{"compound": "AlInN2", "space_group": "#122", "system": "-1% uniaxial strain along [001]", "method": "r2SCAN", "strain energy [meV atom⁻¹]": 0.513, "uniaxial stress σ (positive in tension) [GPa]": -1.209}
{"compound": "CdPbSe4Sn2", "space_group": "#10", "system": "+0.8% biaxial strain in the (001) plane", "method": "BEEF-vdW", "strain energy [meV atom⁻¹]": 0.695, "avg. in-plane stress (+ = tension) [GPa]": 0.532}
{"compound": "Ag4Ba3Se6Sr", "space_group": "#8", "system": "-1% biaxial strain in the (100) plane", "method": "r2SCAN", "strain energy [meV atom⁻¹]": 1.467, "avg. in-plane stress (+ = tension) [GPa]": -0.857}
{"compound": "Ge3S2Se2Sn", "space_group": "#160", "system": "-1% biaxial strain in the (0001) plane", "method": "PBEsol", "strain energy [meV atom⁻¹]": 1.364, "avg. in-plane stress (+ = tension) [GPa]": -1.003}
{"compound": "CdZn7Se2Te6", "space_group": "Pmm2", "system": "-1.6% biaxial strain in the (010) plane", "method": "PBEsol", "strain energy [meV atom⁻¹]": 4.172, "avg. in-plane stress (+ = tension) [GPa]": -1.548}
{"compound": "titanium monoarsenide", "space_group": "#194", "system": "+3% uniaxial strain along [11-20]", "method": "SevenNet-l3i5 (machine-learned potential)", "strain energy [meV atom⁻¹]": 3.865, "uniaxial stress σ (positive in tension) [GPa]": 2.347}
{"compound": "O8ScV2Y", "space_group": "#82", "system": "+0.75% biaxial strain in the (001) plane", "method": "MS-PBEl", "strain energy [meV atom⁻¹]": 0.885, "avg. in-plane stress (+ = tension) [GPa]": 2.000}
{"compound": "α-NaFeO2-type SrHfN2", "space_group": "R-3m", "system": "+2% biaxial strain in the (0001) plane, other dimensions held", "method": "CHGNet 0.3.0 (machine-learned potential)", "strain energy [meV atom⁻¹]": 12.10, "avg. in-plane stress (+ = tension) [GPa]": 6.306}
{"compound": "Si", "space_group": "Ia-3", "system": "-1.6% biaxial strain in the (001) plane", "method": "r2SCAN", "strain energy [meV atom⁻¹]": 6.759, "avg. in-plane stress (+ = tension) [GPa]": -3.773}
{"compound": "F6InThTl", "space_group": "#174", "system": "+3% biaxial strain in the (0001) plane", "method": "r2SCAN", "strain energy [meV atom⁻¹]": 8.835, "avg. in-plane stress (+ = tension) [GPa]": 2.580}
{"compound": "Cu2HgSeSiTe3", "space_group": "#8", "system": "-1.2% uniaxial strain along [100]", "method": "PET-OMAD-S (machine-learned potential)", "strain energy [meV atom⁻¹]": 0.571, "uniaxial stress σ (positive in tension) [GPa]": -0.581}
{"compound": "2H-carborundum", "space_group": "#186", "system": "+4.5% shear strain between [1-100] and [11-20]", "method": "GFN1-xTB (tight binding)", "strain energy [meV atom⁻¹]": 9.815, "shear stress [GPa]": 6.173}
{"compound": "Cd2Te5Zn3", "space_group": "#119", "system": "+1.2% shear strain between [100] and [001]", "method": "r2SCAN", "strain energy [meV atom⁻¹]": 0.362, "shear stress [GPa]": 0.311}
{"compound": "Ruddlesden-Popper Ba2SnO4", "space_group": "I4/mmm", "system": "+4.5% shear strain between [001] and [100]", "method": "r2SCAN", "strain energy [meV atom⁻¹]": 4.516, "shear stress [GPa]": 1.954}
{"compound": "Cs2F5Mo", "space_group": "#123", "system": "+0.75% biaxial strain in the (001) plane", "method": "PET-OMat-S (machine-learned potential)", "remark": "not the ground state", "strain energy [meV atom⁻¹]": 0.279, "avg. in-plane stress (+ = tension) [GPa]": 0.239}
{"compound": "AlBN2", "space_group": "P-4m2", "system": "+1.5% biaxial strain in the (110) plane", "method": "PET-MAD-S 1.6 (machine-learned potential)", "strain energy [meV atom⁻¹]": 5.339, "avg. in-plane stress (+ = tension) [GPa]": 6.931}
{"compound": "K2SnSrTe4", "space_group": "#121", "system": "+1.5% uniaxial strain along [100]", "method": "r2SCAN", "strain energy [meV atom⁻¹]": 0.714, "uniaxial stress σ (positive in tension) [GPa]": 0.401}
{"compound": "W3MoS4O4", "space_group": "Pm", "system": "-3% uniaxial strain along [100]", "method": "r²SCAN+D3(BJ)", "strain energy [meV atom⁻¹]": 14.38, "uniaxial stress σ (positive in tension) [GPa]": -10.59}
{"compound": "zincite (zinc monoxide)", "system": "+5.4% shear strain between [1-100] and [11-20]", "method": "PBEsol", "strain energy [meV atom⁻¹]": 4.160, "shear stress [GPa]": 2.075}
{"compound": "CdPb2S3", "space_group": "#71", "system": "+1.6% biaxial strain in the (001) plane, other dimensions held", "method": "r2SCAN", "strain energy [meV atom⁻¹]": 5.460, "avg. in-plane stress (+ = tension) [GPa]": 2.145}
{"compound": "AlRu3Ti2", "space_group": "#123", "system": "+1.2% biaxial strain in the (001) plane", "method": "PBEsol", "strain energy [meV atom⁻¹]": 5.644, "avg. in-plane stress (+ = tension) [GPa]": 5.314}
{"compound": "Ge5SiSn2", "space_group": "#156", "system": "+3% uniaxial strain along [0001], other dimensions held", "method": "AM05", "strain energy [meV atom⁻¹]": 8.989, "uniaxial stress σ (positive in tension) [GPa]": 3.568}
{"compound": "Cd4ZnSTe4", "space_group": "R3m", "system": "-1% biaxial strain in the (11-20) plane", "method": "PBEsol", "strain energy [meV atom⁻¹]": 1.446, "avg. in-plane stress (+ = tension) [GPa]": -0.750}
{"compound": "SnPbGe2Si8", "space_group": "P1", "system": "+2.4% biaxial strain in the (010) plane, other dimensions held", "method": "PET-OMat-S (machine-learned potential)", "strain energy [meV atom⁻¹]": 13.03, "avg. in-plane stress (+ = tension) [GPa]": 3.547}